r²SCAN gives an In atom (bonded to 6 O; 2.94 Å from the defect) at interstitial H (charge -1; as H on metal; nearest metals Ga at 1.8 Å, In at 2.0 Å, Ga at 2.9 Å, In at 2.9 Å and In at 3.0 Å) in amorphous InGaZnO4 (remark: not checked against measurements; a learned potential made the glass; usually not the lowest form at this charge; without the cell's charged background, about 0.2 eV higher per unit of positive charge; with the core hole its sign may differ) an initial-state In 1s binding-energy shift (relative to its element's mean in the defect-free film) of 0.10 eV and an initial-state In 1s binding-energy shift (relative to the same atom without the defect) of -0.01 eV. r²SCAN gives an In atom (bonded to 6 O; 3.20 Å from the defect) at interstitial H (charge -1; as a hydroxyl; nearest metals In at 2.5 Å, Zn at 2.6 Å, Ga at 2.6 Å, In at 2.6 Å and In at 3.0 Å) in In-Ga-Zn oxide (amorphous, 2:1:1 metal atomic ratio) (remark: not checked against measurements; a learned potential made the glass; it may ionize in a larger cell; metals trap two of the electrons, and in HSE06 such forms are almost never as stable as charge +1; includes a lasting rearrangement of the glass; without the cell's charged background, about 0.2 eV higher per unit of positive charge; with the core hole its sign may differ) an initial-state In 1s binding-energy shift (relative to its element's mean in the defect-free film) of -0.06 eV and an initial-state In 1s binding-energy shift (relative to the same atom without the defect) of -0.32 eV. r²SCAN predicts that an In atom (bonded to 5 O; to 6 O without the defect; 2.59 Å from the defect) at an O vacancy holding one H (charge +1; as H on metal; the missing O was bonded to 2 In, 1 Ga and 1 Zn; nearest metals Zn at 1.9 Å, In at 2.2 Å, Ga at 2.4 Å, In at 2.6 Å and Zn at 3.1 Å) in amorphous In-Ga-Zn oxide (In:Ga:Zn = 2:1:2) (remark: not checked against measurements; a learned potential made the glass; without the cell's charged background, about 0.2 eV higher per unit of positive charge; with the core hole its sign may differ) has an initial-state In 1s binding-energy shift (relative to its element's mean in the defect-free film) of 0.01 eV and an initial-state In 1s binding-energy shift (relative to the same atom without the defect) of 0.28 eV.